Calculated properties

| Formula | Symmetry | System | Method | Remark | Result |
|---|---|---|---|---|---|
| C3Ge3Si4Sn2 | P3m1, no. 156 | +3.6% equibiaxial strain in (0001) | rev-vdW-DF2 | doubtful | strain energy 23.25 meV/atom; mean biaxial stress (tension positive) 6.081 GPa |
| O4SiSn | C222_1, no. 20 | ε_[100] = +1.6%, uniaxial | PBE | - | strain energy 0.156 meV/atom; uniaxial stress (tension positive) 0.357 GPa |
| HfO6Pb2Ti | I4/m, no. 87 | -1.6% equibiaxial strain in (001) | PBE | - | strain energy 6.012 meV/atom; mean biaxial stress (tension positive) -4.607 GPa |
| shandite-type Co3S2Sn2 | - | -1% equibiaxial strain in (0001) | MACE-MPA-0 (machine-learned potential) | - | strain energy 2.225 meV/atom; mean biaxial stress (tension positive) -2.345 GPa |
| Hg4MgSeTe4 | I-4, no. 82 | ε_[110] = -1.5%, uniaxial | MACE-MPA-0 (machine-learned potential) | - | strain energy 0.741 meV/atom; uniaxial stress (tension positive) -0.443 GPa |
| GaInN4Sc2 | I-4m2, no. 119 | shear strain of +4.5% between the [100] and [001] directions | PBE | - | strain energy 9.136 meV/atom; stress in shear 6.149 GPa |
| AlCu2InO4 | C2/m, no. 12 | +0.5% equibiaxial strain in (010) | PET-OMat-S (machine-learned potential) | - | strain energy 0.554 meV/atom; mean biaxial stress (tension positive) 1.502 GPa |
| BiS3Sb | - | two-dimensional crystal, uniaxially strained in-plane by -0.75%, normal to a shortest lattice vector | r2SCAN | - | strain energy 0.387 meV/atom; in-plane uniaxial stress (+ tensile, − compressive) -0.560 N/m |